Relaxed structures from a DFT study of the reaction PH2C(CH3)3(g) → PH2* + C(CH3)3* (dissociative adsorption; PH2 goes to the Si rest atom and C(CH3)3 to the Si adatom) at an adatom and the nearest rest atom (bare Si and bare Si) on clean Si(111)-2×2 with adatoms

They can include metastable forms and reference structures, such as a clean host or a free molecule. Learned potentials proposed many of the starting structures, and made any amorphous part.

A slab (C4H23PSi99), relaxed in r2SCAN+rVV10 with the first 36 atoms held:
127
Lattice="13.3149 0 0 6.6575 11.5311 0 0 0 30" pbc="T T F"
H 0 0 6
H 6.657 0 6
H 3.329 1.922 6
H 9.986 1.922 6
H 6.658 3.844 6
H 13.315 3.844 6
H 3.329 5.766 6
H 9.986 5.766 6
H 6.657 7.687 6
H 13.315 7.687 6
H 9.986 9.609 6
H 16.644 9.609 6
Si 0 0 7.49
Si 6.657 0 7.49
Si 3.329 1.922 7.49
Si 9.986 1.922 7.49
Si 6.658 3.844 7.49
Si 13.315 3.844 7.49
Si 3.329 5.766 7.49
Si 9.986 5.766 7.49
Si 6.657 7.687 7.49
Si 13.315 7.687 7.49
Si 9.986 9.609 7.49
Si 16.644 9.609 7.49
Si 2.219 0 8.275
Si 8.877 0 8.275
Si 5.548 1.922 8.275
Si 12.205 1.922 8.275
Si 2.219 3.844 8.275
Si 8.877 3.844 8.275
Si 5.548 5.766 8.275
Si 12.205 5.766 8.275
Si 8.877 7.687 8.275
Si 15.534 7.687 8.275
Si 5.548 9.609 8.275
Si 12.205 9.609 8.275
Si 2.211 0.004 10.635
Si 5.548 1.922 10.587
Si 12.211 1.923 10.639
Si 15.529 3.838 10.638
Si 8.877 3.852 10.635
Si 5.556 5.767 10.638
Si 12.205 5.766 10.59
Si 8.873 7.683 10.639
Si 15.534 7.687 10.634
Si 5.548 9.61 10.59
Si 12.211 9.606 10.636
Si 15.534 11.525 10.636
Si 4.446 0.021 11.382
Si 7.745 1.925 11.382
Si 4.45 3.824 11.391
Si 11.109 3.866 11.4
Si 14.399 5.764 11.397
Si 4.452 7.709 11.397
Si 11.106 7.665 11.401
Si 7.741 9.609 11.399
Si 14.428 9.603 11.444
Si 17.767 11.512 11.4
Si 1.109 1.92 11.458
Si 7.768 5.765 11.458
Si 4.463 0.045 13.73
Si 7.716 1.923 13.73
Si 4.469 3.791 13.744
Si 14.351 5.76 13.749
Si 4.481 7.749 13.749
Si 14.41 1.917 13.836
Si 11.134 3.905 13.752
Si 7.779 5.776 13.836
Si 11.131 7.62 13.754
Si 7.695 9.607 13.752
Si 14.442 9.58 13.815
Si 17.794 11.467 13.753
Si 9.998 1.919 14.2
Si 16.64 5.772 14.19
Si 9.982 9.597 14.2
Si 3.319 1.918 14.617
Si 6.666 3.85 14.618
Si 13.328 11.509 14.561
Si 0.005 -0.001 14.67
Si 13.318 3.836 14.663
Si 9.984 5.761 14.67
Si 6.663 7.681 14.662
Si 13.317 7.686 14.656
Si 16.644 9.607 14.656
Si 10.004 1.921 16.481
Si 3.329 5.766 16.469
Si 9.979 9.592 16.482
Si 13.346 11.478 16.939
Si 3.289 1.91 17.018
Si 6.687 3.873 17.019
Si 13.235 3.949 17.063
Si 10.133 5.773 17.073
Si 13.256 7.551 17.057
Si 6.606 7.809 17.062
Si 16.792 9.593 17.056
Si 19.893 11.407 17.072
Si 8.992 0.093 17.596
Si 5.559 1.903 17.582
Si 12.088 1.911 17.604
Si 8.996 3.735 17.629
Si 15.572 3.989 17.609
Si 5.404 5.806 17.611
Si 15.591 7.589 17.574
Si 8.945 7.784 17.604
Si 12.067 9.556 17.596
Si 8.911 11.373 17.63
Si 12.214 5.758 18.168
Si 5.55 9.597 18.169
Si 10.009 1.905 19.006
Si 16.619 5.809 18.973
Si 9.989 9.581 19.007
P 5.828 1.423 19.804
H 5.299 0.129 20.007
H 7.211 1.226 20.015
H 3.41 3.057 20.307
H 5.65 4.331 20.318
H 3.258 1.532 21.199
C 3.737 2.514 21.195
H 7.026 3.685 21.232
C 5.937 3.77 21.21
C 5.261 2.4 21.262
H 3.385 3.067 22.07
H 5.625 4.352 22.081
C 5.693 1.626 22.511
H 5.233 0.637 22.555
H 6.777 1.512 22.563
H 5.372 2.186 23.393

A slab (C4H23PSi99, net moment 2 μB), relaxed in r2SCAN+rVV10 with the first 36 atoms held:
127
Lattice="13.3149 0 0 6.6575 11.5311 0 0 0 30" pbc="T T F"
H 0 0 6
H 6.657 0 6
H 3.329 1.922 6
H 9.986 1.922 6
H 6.658 3.844 6
H 13.315 3.844 6
H 3.329 5.766 6
H 9.986 5.766 6
H 6.657 7.687 6
H 13.315 7.687 6
H 9.986 9.609 6
H 16.644 9.609 6
Si 0 0 7.49
Si 6.657 0 7.49
Si 3.329 1.922 7.49
Si 9.986 1.922 7.49
Si 6.658 3.844 7.49
Si 13.315 3.844 7.49
Si 3.329 5.766 7.49
Si 9.986 5.766 7.49
Si 6.657 7.687 7.49
Si 13.315 7.687 7.49
Si 9.986 9.609 7.49
Si 16.644 9.609 7.49
Si 2.219 0 8.275
Si 8.877 0 8.275
Si 5.548 1.922 8.275
Si 12.205 1.922 8.275
Si 2.219 3.844 8.275
Si 8.877 3.844 8.275
Si 5.548 5.766 8.275
Si 12.205 5.766 8.275
Si 8.877 7.687 8.275
Si 15.534 7.687 8.275
Si 5.548 9.609 8.275
Si 12.205 9.609 8.275
Si 2.211 0.003 10.636
Si 5.548 1.921 10.586
Si 12.21 1.923 10.639
Si 15.528 3.837 10.638
Si 8.878 3.852 10.636
Si 5.557 5.767 10.638
Si 12.204 5.766 10.588
Si 8.873 7.684 10.639
Si 15.534 7.688 10.636
Si 5.548 9.611 10.588
Si 12.21 9.606 10.637
Si 15.535 11.525 10.637
Si 4.447 0.022 11.385
Si 7.744 1.925 11.385
Si 4.45 3.823 11.39
Si 11.111 3.868 11.401
Si 14.399 5.764 11.396
Si 4.453 7.709 11.396
Si 11.108 7.663 11.4
Si 7.738 9.608 11.402
Si 14.427 9.605 11.445
Si 17.768 11.509 11.4
Si 1.108 1.92 11.459
Si 7.769 5.766 11.459
Si 4.462 0.044 13.732
Si 7.717 1.923 13.732
Si 4.47 3.789 13.747
Si 14.405 1.919 13.837
Si 11.128 3.91 13.752
Si 7.779 5.781 13.837
Si 14.341 5.762 13.752
Si 11.124 7.624 13.75
Si 4.483 7.758 13.752
Si 7.694 9.614 13.752
Si 14.439 9.584 13.816
Si 17.793 11.475 13.75
Si 9.996 1.925 14.211
Si 16.637 5.777 14.171
Si 9.978 9.602 14.21
Si 3.315 1.917 14.618
Si 6.668 3.853 14.618
Si 13.326 11.512 14.574
Si 0.001 0.002 14.678
Si 13.313 3.837 14.668
Si 9.983 5.766 14.677
Si 6.664 7.686 14.668
Si 13.311 7.69 14.656
Si 16.643 9.614 14.656
Si 9.998 1.933 16.483
Si 16.633 5.783 16.452
Si 9.97 9.604 16.483
Si 3.285 1.9 17.023
Si 6.698 3.871 17.023
Si 13.344 11.48 16.953
Si 13.21 3.953 17.074
Si 10.117 5.784 17.078
Si 13.232 7.567 17.059
Si 6.615 7.833 17.074
Si 16.789 9.621 17.059
Si 19.89 11.427 17.079
Si 8.989 0.124 17.614
Si 5.555 1.908 17.586
Si 12.059 1.916 17.635
Si 15.555 3.986 17.587
Si 5.414 5.818 17.588
Si 15.574 7.618 17.559
Si 8.954 7.811 17.634
Si 12.041 9.573 17.614
Si 9.006 3.731 17.651
Si 8.91 11.362 17.651
Si 12.202 5.771 18.174
Si 18.86 9.615 18.174
Si 16.615 5.814 18.881
Si 9.998 1.912 19.068
Si 9.988 9.594 19.067
P 5.832 1.428 19.807
H 5.308 0.133 20.015
H 7.217 1.24 20.016
H 3.406 3.039 20.298
H 5.641 4.333 20.299
H 3.264 1.529 21.215
C 3.738 2.513 21.195
H 7.019 3.705 21.22
C 5.929 3.784 21.198
C 5.262 2.409 21.261
H 3.382 3.078 22.061
H 5.614 4.372 22.063
C 5.701 1.649 22.516
H 5.25 0.656 22.567
H 6.786 1.545 22.568
H 5.375 2.212 23.394

A slab (C4H23PSi99), relaxed in r2SCAN+rVV10 with the first 36 atoms held:
127
Lattice="13.3149 0 0 6.6575 11.5311 0 0 0 30" pbc="T T F"
H 0 0 6
H 6.657 0 6
H 3.329 1.922 6
H 9.986 1.922 6
H 6.658 3.844 6
H 13.315 3.844 6
H 3.329 5.766 6
H 9.986 5.766 6
H 6.657 7.687 6
H 13.315 7.687 6
H 9.986 9.609 6
H 16.644 9.609 6
Si 0 0 7.49
Si 6.657 0 7.49
Si 3.329 1.922 7.49
Si 9.986 1.922 7.49
Si 6.658 3.844 7.49
Si 13.315 3.844 7.49
Si 3.329 5.766 7.49
Si 9.986 5.766 7.49
Si 6.657 7.687 7.49
Si 13.315 7.687 7.49
Si 9.986 9.609 7.49
Si 16.644 9.609 7.49
Si 2.219 0 8.275
Si 8.877 0 8.275
Si 5.548 1.922 8.275
Si 12.205 1.922 8.275
Si 2.219 3.844 8.275
Si 8.877 3.844 8.275
Si 5.548 5.766 8.275
Si 12.205 5.766 8.275
Si 8.877 7.687 8.275
Si 15.534 7.687 8.275
Si 5.548 9.609 8.275
Si 12.205 9.609 8.275
Si 2.214 0.005 10.636
Si 5.548 1.922 10.587
Si 12.211 1.92 10.639
Si 8.877 3.849 10.635
Si 15.527 3.84 10.636
Si 5.553 5.769 10.637
Si 12.206 5.764 10.59
Si 8.877 7.686 10.635
Si 15.531 7.69 10.638
Si 5.546 9.608 10.59
Si 12.215 9.607 10.637
Si 15.535 11.522 10.635
Si 4.45 0.02 11.387
Si 7.745 1.919 11.382
Si 4.447 3.823 11.386
Si 11.11 3.863 11.4
Si 7.77 5.769 11.445
Si 14.398 5.766 11.402
Si 11.11 7.666 11.397
Si 17.763 7.71 11.402
Si 7.742 9.61 11.396
Si 17.767 11.509 11.402
Si 1.11 1.922 11.458
Si 14.427 9.607 11.457
Si 4.471 0.048 13.739
Si 7.717 1.915 13.729
Si 4.463 3.795 13.733
Si 7.692 9.608 13.748
Si 14.411 1.921 13.835
Si 11.139 3.9 13.753
Si 7.784 5.788 13.815
Si 14.357 5.762 13.753
Si 11.142 7.618 13.751
Si 4.472 7.746 13.754
Si 14.438 9.592 13.834
Si 17.791 11.462 13.757
Si 10 1.917 14.2
Si 16.641 5.77 14.21
Si 9.984 9.595 14.181
Si 3.321 1.919 14.617
Si 6.671 3.859 14.569
Si 13.325 11.518 14.608
Si 0.005 0.002 14.664
Si 13.322 3.838 14.669
Si 9.987 5.76 14.654
Si 6.66 7.682 14.653
Si 13.323 7.688 14.667
Si 16.642 9.606 14.676
Si 10.007 1.899 16.482
Si 3.327 5.759 16.49
Si 9.99 9.588 16.461
Si 6.684 3.887 16.947
Si 3.292 1.93 17.018
Si 13.352 11.49 17.01
Si 13.251 3.947 17.07
Si 10.142 5.76 17.054
Si 13.277 7.541 17.069
Si 6.594 7.797 17.052
Si 16.788 9.578 17.08
Si 19.889 11.405 17.067
Si 9.002 0.088 17.637
Si 5.561 1.924 17.583
Si 12.092 1.915 17.602
Si 8.989 3.731 17.592
Si 15.581 3.992 17.649
Si 5.402 5.795 17.616
Si 15.613 7.561 17.621
Si 8.933 7.76 17.564
Si 12.072 9.545 17.597
Si 8.914 11.377 17.597
Si 12.214 5.752 18.166
Si 5.56 9.592 18.168
Si 9.965 9.551 18.929
Si 10.011 1.929 19.005
Si 3.336 5.778 19.067
P 5.811 2.412 19.807
H 7.18 2.7 20.006
H 5.195 3.664 20.031
H 3.473 0.708 20.33
H 12.402 11.01 20.27
H 7.141 0.164 21.123
C 6.056 0.037 21.155
C 3.813 1.21 21.239
C 5.332 1.38 21.26
H 3.297 2.17 21.317
H 12.469 10.963 22.032
H 3.512 0.593 22.089
C 5.775 2.14 22.514
H 6.858 2.276 22.543
H 5.295 3.117 22.59
H 5.486 1.555 23.392

A slab (C4H23PSi99, net moment 2 μB), relaxed in r2SCAN+rVV10 with the first 36 atoms held:
127
Lattice="13.3149 0 0 6.6575 11.5311 0 0 0 30" pbc="T T F"
H 0 0 6
H 6.657 0 6
H 3.329 1.922 6
H 9.986 1.922 6
H 6.658 3.844 6
H 13.315 3.844 6
H 3.329 5.766 6
H 9.986 5.766 6
H 6.657 7.687 6
H 13.315 7.687 6
H 9.986 9.609 6
H 16.644 9.609 6
Si 0 0 7.49
Si 6.657 0 7.49
Si 3.329 1.922 7.49
Si 9.986 1.922 7.49
Si 6.658 3.844 7.49
Si 13.315 3.844 7.49
Si 3.329 5.766 7.49
Si 9.986 5.766 7.49
Si 6.657 7.687 7.49
Si 13.315 7.687 7.49
Si 9.986 9.609 7.49
Si 16.644 9.609 7.49
Si 2.219 0 8.275
Si 8.877 0 8.275
Si 5.548 1.922 8.275
Si 12.205 1.922 8.275
Si 2.219 3.844 8.275
Si 8.877 3.844 8.275
Si 5.548 5.766 8.275
Si 12.205 5.766 8.275
Si 8.877 7.687 8.275
Si 15.534 7.687 8.275
Si 5.548 9.609 8.275
Si 12.205 9.609 8.275
Si 2.213 0.007 10.638
Si 5.548 1.922 10.587
Si 12.21 1.92 10.639
Si 8.877 3.849 10.637
Si 15.526 3.84 10.636
Si 5.552 5.769 10.637
Si 12.206 5.763 10.588
Si 8.876 7.686 10.636
Si 15.531 7.69 10.639
Si 5.546 9.608 10.588
Si 12.214 9.607 10.638
Si 15.535 11.522 10.636
Si 4.45 0.02 11.391
Si 7.744 1.918 11.385
Si 4.447 3.821 11.385
Si 11.111 3.865 11.4
Si 7.769 5.769 11.445
Si 14.396 5.766 11.401
Si 11.11 7.665 11.396
Si 17.765 7.711 11.4
Si 7.741 9.611 11.396
Si 17.769 11.506 11.401
Si 14.423 1.923 11.459
Si 14.427 9.608 11.458
Si 4.47 0.055 13.748
Si 7.717 1.921 13.732
Si 4.461 3.799 13.732
Si 11.136 3.9 13.75
Si 14.405 1.925 13.837
Si 7.781 5.79 13.817
Si 14.351 5.76 13.752
Si 11.14 7.616 13.752
Si 17.782 7.75 13.75
Si 7.683 9.613 13.752
Si 14.437 9.593 13.837
Si 17.785 11.465 13.752
Si 9.996 1.919 14.209
Si 16.636 5.773 14.209
Si 9.979 9.597 14.168
Si 3.315 1.926 14.618
Si 6.668 3.862 14.574
Si 13.326 11.521 14.617
Si 13.312 0.006 14.669
Si 13.316 3.841 14.677
Si 9.985 5.76 14.655
Si 6.653 7.684 14.656
Si 13.321 7.688 14.668
Si 16.641 9.609 14.677
Si 9.974 9.595 16.449
Si 9.999 1.912 16.481
Si 16.627 5.772 16.482
Si 3.285 1.944 17.024
Si 6.685 3.894 16.954
Si 13.357 11.503 17.021
Si 13.233 3.949 17.078
Si 10.133 5.755 17.057
Si 13.27 7.54 17.073
Si 6.574 7.808 17.058
Si 16.775 9.592 17.078
Si 19.865 11.421 17.074
Si 9.006 0.113 17.649
Si 5.556 1.933 17.587
Si 12.06 1.927 17.633
Si 8.988 3.721 17.611
Si 5.384 5.801 17.614
Si 15.61 7.565 17.631
Si 8.916 7.756 17.555
Si 12.07 9.556 17.582
Si 8.896 11.389 17.586
Si 15.567 4.012 17.65
Si 12.202 5.758 18.175
Si 5.543 9.602 18.175
Si 9.958 9.559 18.877
Si 9.997 1.932 19.063
Si 16.645 5.783 19.062
P 5.828 2.409 19.81
H 7.203 2.665 20.005
H 5.242 3.674 20.037
H 3.47 0.718 20.327
H 12.397 11.016 20.263
H 7.128 0.151 21.141
C 6.041 0.035 21.157
C 3.808 1.228 21.231
C 5.329 1.384 21.26
H 3.302 2.194 21.293
H 12.436 10.958 22.026
H 3.496 0.626 22.089
C 5.774 2.138 22.517
H 6.857 2.272 22.547
H 5.296 3.116 22.595
H 5.484 1.552 23.393

A slab (C4H23PSi99), relaxed in r2SCAN+rVV10 with the first 36 atoms held:
127
Lattice="13.3149 0 0 6.6575 11.5311 0 0 0 30" pbc="T T F"
H 0 0 6
H 6.657 0 6
H 3.329 1.922 6
H 9.986 1.922 6
H 6.658 3.844 6
H 13.315 3.844 6
H 3.329 5.766 6
H 9.986 5.766 6
H 6.657 7.687 6
H 13.315 7.687 6
H 9.986 9.609 6
H 16.644 9.609 6
Si 0 0 7.49
Si 6.657 0 7.49
Si 3.329 1.922 7.49
Si 9.986 1.922 7.49
Si 6.658 3.844 7.49
Si 13.315 3.844 7.49
Si 3.329 5.766 7.49
Si 9.986 5.766 7.49
Si 6.657 7.687 7.49
Si 13.315 7.687 7.49
Si 9.986 9.609 7.49
Si 16.644 9.609 7.49
Si 2.219 0 8.275
Si 8.877 0 8.275
Si 5.548 1.922 8.275
Si 12.205 1.922 8.275
Si 2.219 3.844 8.275
Si 8.877 3.844 8.275
Si 5.548 5.766 8.275
Si 12.205 5.766 8.275
Si 8.877 7.687 8.275
Si 15.534 7.687 8.275
Si 5.548 9.609 8.275
Si 12.205 9.609 8.275
Si 2.211 0.005 10.635
Si 5.549 1.922 10.587
Si 12.21 1.923 10.64
Si 15.528 3.837 10.638
Si 8.878 3.851 10.635
Si 5.556 5.767 10.637
Si 12.204 5.765 10.59
Si 8.873 7.683 10.638
Si 15.534 7.687 10.634
Si 12.212 9.606 10.636
Si 18.862 9.612 10.59
Si 15.536 11.526 10.637
Si 4.446 0.02 11.382
Si 7.745 1.925 11.384
Si 4.449 3.824 11.39
Si 11.11 3.866 11.403
Si 14.398 5.764 11.397
Si 4.452 7.709 11.395
Si 11.106 7.666 11.399
Si 7.741 9.61 11.398
Si 14.429 9.604 11.444
Si 17.768 11.511 11.404
Si 1.109 1.921 11.46
Si 7.769 5.764 11.456
Si 4.468 0.048 13.731
Si 7.722 1.924 13.729
Si 4.473 3.791 13.744
Si 4.48 7.753 13.747
Si 14.41 1.918 13.839
Si 11.132 3.901 13.754
Si 7.781 5.775 13.833
Si 14.348 5.757 13.75
Si 11.131 7.617 13.753
Si 7.691 9.611 13.752
Si 14.444 9.582 13.814
Si 17.792 11.473 13.756
Si 9.999 1.921 14.22
Si 16.64 5.773 14.18
Si 9.983 9.599 14.188
Si 3.321 1.919 14.616
Si 6.669 3.85 14.617
Si 13.332 11.511 14.564
Si 0.004 0.001 14.675
Si 13.317 3.835 14.669
Si 9.985 5.759 14.671
Si 6.663 7.68 14.655
Si 13.318 7.688 14.651
Si 16.646 9.609 14.659
Si 9.999 1.92 16.496
Si 16.64 5.767 16.459
Si 9.974 9.59 16.471
Si 13.365 11.486 16.941
Si 3.3 1.911 17.021
Si 6.704 3.871 17.016
Si 13.222 3.937 17.071
Si 10.129 5.753 17.075
Si 13.252 7.547 17.052
Si 6.599 7.813 17.056
Si 16.789 9.609 17.059
Si 19.878 11.421 17.078
Si 9 0.106 17.628
Si 5.572 1.906 17.587
Si 12.063 1.912 17.64
Si 15.563 3.986 17.598
Si 5.407 5.801 17.595
Si 15.591 7.6 17.563
Si 8.942 7.769 17.587
Si 12.074 9.565 17.577
Si 8.902 11.38 17.617
Si 9.001 3.72 17.661
Si 12.212 5.757 18.167
Si 5.548 9.599 18.169
Si 16.617 5.81 18.933
Si 9.989 9.58 18.95
Si 10.002 1.902 19.107
P 5.912 1.47 19.81
H 5.509 0.136 20.03
H 7.31 1.411 20.02
H 3.393 2.954 20.255
H 5.574 4.349 20.313
H 3.304 1.426 21.151
C 3.728 2.434 21.155
C 5.852 3.812 21.222
C 5.253 2.405 21.257
H 6.942 3.788 21.291
H 3.323 2.969 22.017
H 5.47 4.381 22.073
C 5.702 1.658 22.516
H 5.292 0.647 22.556
H 6.79 1.599 22.588
H 5.337 2.203 23.391

A slab (C4H23PSi99), relaxed in r2SCAN+rVV10 with the first 36 atoms held:
127
Lattice="13.3149 0 0 6.6575 11.5311 0 0 0 30" pbc="T T F"
H 0 0 6
H 6.657 0 6
H 3.329 1.922 6
H 9.986 1.922 6
H 6.658 3.844 6
H 13.315 3.844 6
H 3.329 5.766 6
H 9.986 5.766 6
H 6.657 7.687 6
H 13.315 7.687 6
H 9.986 9.609 6
H 16.644 9.609 6
Si 0 0 7.49
Si 6.657 0 7.49
Si 3.329 1.922 7.49
Si 9.986 1.922 7.49
Si 6.658 3.844 7.49
Si 13.315 3.844 7.49
Si 3.329 5.766 7.49
Si 9.986 5.766 7.49
Si 6.657 7.687 7.49
Si 13.315 7.687 7.49
Si 9.986 9.609 7.49
Si 16.644 9.609 7.49
Si 2.219 0 8.275
Si 8.877 0 8.275
Si 5.548 1.922 8.275
Si 12.205 1.922 8.275
Si 2.219 3.844 8.275
Si 8.877 3.844 8.275
Si 5.548 5.766 8.275
Si 12.205 5.766 8.275
Si 8.877 7.687 8.275
Si 15.534 7.687 8.275
Si 5.548 9.609 8.275
Si 12.205 9.609 8.275
Si 2.211 0.003 10.636
Si 5.548 1.921 10.586
Si 12.21 1.924 10.639
Si 15.528 3.837 10.638
Si 8.878 3.852 10.636
Si 5.557 5.767 10.638
Si 12.203 5.766 10.588
Si 8.873 7.685 10.639
Si 15.533 7.689 10.636
Si 5.548 9.612 10.588
Si 12.21 9.606 10.637
Si 15.535 11.526 10.637
Si 4.447 0.022 11.386
Si 7.743 1.925 11.385
Si 4.45 3.824 11.39
Si 11.111 3.869 11.402
Si 14.399 5.764 11.395
Si 4.453 7.709 11.395
Si 11.107 7.664 11.401
Si 7.738 9.608 11.402
Si 14.426 9.606 11.445
Si 17.768 11.509 11.401
Si 1.108 1.92 11.459
Si 7.77 5.766 11.459
Si 4.462 0.044 13.732
Si 7.717 1.923 13.732
Si 4.47 3.788 13.747
Si 14.405 1.919 13.837
Si 11.127 3.91 13.752
Si 7.78 5.781 13.837
Si 14.339 5.763 13.751
Si 11.123 7.625 13.751
Si 4.484 7.76 13.752
Si 7.694 9.615 13.752
Si 14.439 9.585 13.816
Si 17.794 11.476 13.751
Si 9.996 1.925 14.211
Si 16.637 5.777 14.163
Si 9.978 9.602 14.212
Si 3.315 1.917 14.617
Si 6.668 3.853 14.617
Si 13.326 11.512 14.575
Si 0.001 0.003 14.679
Si 13.313 3.837 14.667
Si 9.983 5.766 14.679
Si 6.664 7.686 14.668
Si 13.311 7.691 14.656
Si 16.643 9.615 14.656
Si 16.634 5.783 16.445
Si 9.998 1.933 16.483
Si 9.97 9.604 16.484
Si 3.285 1.897 17.022
Si 6.699 3.869 17.023
Si 13.345 11.48 16.955
Si 13.207 3.953 17.072
Si 10.117 5.785 17.08
Si 13.228 7.568 17.057
Si 6.617 7.836 17.073
Si 16.791 9.624 17.058
Si 19.891 11.427 17.08
Si 8.99 0.125 17.617
Si 5.555 1.908 17.588
Si 12.058 1.916 17.635
Si 15.555 3.985 17.579
Si 5.415 5.819 17.581
Si 15.572 7.621 17.55
Si 8.956 7.812 17.637
Si 12.04 9.575 17.616
Si 9.007 3.731 17.652
Si 8.909 11.361 17.654
Si 12.202 5.771 18.175
Si 18.86 9.615 18.176
Si 16.614 5.815 18.864
Si 9.999 1.912 19.071
Si 9.989 9.595 19.073
P 5.841 1.439 19.811
H 5.381 0.118 20.011
H 7.231 1.32 20.033
H 3.349 2.967 20.27
H 5.545 4.326 20.321
H 3.241 1.435 21.155
C 3.68 2.436 21.164
C 5.825 3.782 21.225
C 5.205 2.385 21.261
H 6.915 3.742 21.281
H 3.286 2.97 22.033
H 5.462 4.354 22.083
C 5.644 1.628 22.518
H 5.224 0.621 22.553
H 6.731 1.558 22.591
H 5.283 2.173 23.394
